| crystal | space group | theory | volume [Å³/atom] |
|---|---|---|---|
| MnRu<sub>3</sub>Si<sub>4</sub> | Im-3m, no. 229 | r²SCAN | 12.0 |
| WFe<sub>2</sub>CoP<sub>2</sub> | Pmn2<sub>1</sub>, no. 31 | revTPSS | 11.2 |
| MnCo<sub>3</sub> | P6<sub>3</sub>/mmc, no. 194 | GGA-PBEsol | 10.2 |
| LaAl<sub>3</sub>Te<sub>6</sub> | P-62m, no. 189 | r2SCAN+rVV10 | 38.1 |